{"compound": "NbRu (101) grown on Pd (110)", "method": "r2SCAN+rVV10", "work of separation [J/m²]": 4.74, "shortest distance across [Å]": 2.44, "contact potential [eV]": -0.51}
{"compound": "Y (0001) contact to ML HfS2", "method": "r2SCAN+rVV10", "unrelaxed work of separation [J/m²]": 2.839, "spacing [Å]": 1.719, "work function of the contact [eV]": 3.372, "change of vacuum level on adding the sheet [eV]": 1.815}
{"compound": "Si3Ge (112) [diamond structure (110)] grown on BP (110)", "method": "r2SCAN+rVV10", "work of separation [J/m²]": 2.56, "shortest distance across [Å]": 1.99, "interface dipole [eV]": -0.59}
{"compound": "WSSe on MoSeS", "method": "r2SCAN+rVV10", "binding energy [meV/Å²]": 17.77, "spacing [Å]": 3.488, "interface dipole [eV]": -0.086}
{"compound": "Bi3Se4 (0001) grown on RuO2 (110)", "method": "r2SCAN+rVV10", "work of separation [J/m²]": 0.86, "shortest distance across [Å]": 2.08, "contact potential [eV]": -0.68}
{"compound": "CoSi2 (111) grown on RbHgF3 (100)", "method": "r2SCAN+rVV10", "remark": "this method failed a lab check: work of separation", "work of separation [J/m²]": 2.77}
{"compound": "Nb (110)/ZrO2 (001) (baddeleyite type) stack", "method": "r2SCAN+rVV10", "spacing [Å]": 1.42}
{"compound": "Cu (001)/rock salt-structured LiCl (110) stack", "method": "r2SCAN+rVV10 with HSE06 band edges", "electron barrier [eV]": 3.59}
{"compound": "crystalline NbAlC2 on HfSiO4, interfacial oxygen 7 nm⁻²", "method": "r2SCAN meta-GGA", "remark": "a learned potential made the glass", "work function of the parted electrode [eV]": 5.159}
{"compound": "YCu5 (10-10) grown on MgSiN2 (120)", "method": "r2SCAN+rVV10", "shortest distance across [Å]": 2.23, "interface dipole [eV]": -0.39}
{"compound": "MoC (10-10) grown on RuSe2 (100)", "method": "r2SCAN+rVV10", "shortest distance across [Å]": 1.87, "interface dipole [eV]": 0.96}
{"compound": "NiGe (101) grown on MnO2 (110)", "method": "r2SCAN+rVV10", "shortest distance across [Å]": 1.81, "interface dipole [eV]": -2.44}
{"compound": "TiSi2 (001) [Cmcm] grown on CuInSe2 (110)", "method": "r2SCAN+rVV10", "shortest distance across [Å]": 2.31, "interface dipole [eV]": 0.10}
{"compound": "ferroelectric orthorhombic ZrO2 (210) covered by B6P (01-12)", "method": "r2SCAN+rVV10 with HSE06 band edges", "valence offset (film less substrate) [eV]": 2.95, "conduction offset (film less substrate) [eV]": 0.65}
{"compound": "Ti8C5 (01-12)/CdSnAs2 (100) interface", "method": "r2SCAN+rVV10 with HSE06 band edges", "remark": "this method failed a lab check: a barrier's change between two metals on one substrate", "electron barrier [eV]": -0.41, "hole barrier [eV]": 0.60}
{"compound": "Ge (001) contacted by CaAu5", "method": "r2SCAN with HSE06 band edges", "remark": "this method failed its lab check", "electron barrier [eV]": 0.40, "hole barrier [eV]": 0.25}
{"compound": "MgGeAs2 (110) covered by AlAs (110)", "method": "r2SCAN+rVV10", "remark": "not checked against measurements", "valence offset (film less substrate) [eV]": -0.22, "conduction offset (film less substrate) [eV]": 0.24}
{"compound": "Si (110) contacted by ScNi2", "method": "r2SCAN with HSE06 band edges", "remark": "this method failed its lab check", "electron barrier [eV]": 0.41, "hole barrier [eV]": 0.71}
{"compound": "R-3c AlF3(10-14) on P-4m2 InGaAs2(112) [zincblende (110)]", "method": "r2SCAN+rVV10 with HSE06 band edges", "valence offset (film less substrate) [eV]": -7.33, "conduction offset (film less substrate) [eV]": 2.86}
{"compound": "BP (110) grown on Cu2GeSe3 (010)", "method": "r2SCAN+rVV10", "work of separation [J/m²]": 1.25, "shortest distance across [Å]": 2.04, "interface dipole [eV]": 0.51}
{"compound": "interface of PbTi0.25Zr0.75O3 with SrHf0.75Zr0.25O3, pseudomorphic on SrHf0.75Zr0.25O3(001)", "method": "a dielectric-dependent hybrid with spin–orbit coupling", "remark": "this method failed a lab check: barrier for electrons", "electron barrier from the first layer into the second [eV]": 1.775}
{"compound": "LuPd (100)/AlGa3N4 (010) [wurtzite (11-20)] interface", "method": "r2SCAN+rVV10 with HSE06 band edges", "remark": "this method failed a lab check: a barrier's change between two metals on one substrate", "electron barrier [eV]": 0.96, "hole barrier [eV]": 2.77}
{"compound": "F-43m CdTe(110) on P-4m2 Si3Ge(112) [diamond structure (110)]", "method": "r2SCAN+rVV10 with HSE06 band edges", "valence offset (film less substrate) [eV]": -0.81, "conduction offset (film less substrate) [eV]": -0.34}
{"compound": "Pnma Ca3AsN(100) on F-43m AlAs(110)", "method": "r2SCAN+rVV10", "work of separation [J/m²]": 1.51, "shortest distance across [Å]": 1.81, "interface dipole [eV]": -3.30}